Computed values

r2SCAN gives AlTi3S6 in C2/c a net magnetic moment of 0.00 μB per atom. r2SCAN+rVV10 predicts that TaTeCl9 in P-1 has an elastic constant (C24) of -0.1 GPa, an elastic constant (C25) of -0.3 GPa, an elastic constant (C26) of -0.9 GPa, an elastic constant (C34) of -0.4 GPa, an elastic constant (C35) of -2.5 GPa and an elastic constant (C36) of 0.7 GPa.